Co-Zn-Ga-Sn compound Co2Zn2GaSn [Amm2] by DFT (PBEsol) → N(E) within ~0.2 eV of EF 0.563 states/eV per atom
infinite-layer CuSrO2 [P4/mmm] by DFT (r2SCAN) → N(E) within ~0.2 eV of EF 0.175 states/eV per atom, average vF 6.883 10⁵ m/s, isotropic shear modulus μ (Hill approximation) 72.29 GPa, VRH Young's modulus 181.5 GPa, C11 264.9 GPa, C12 129.3 GPa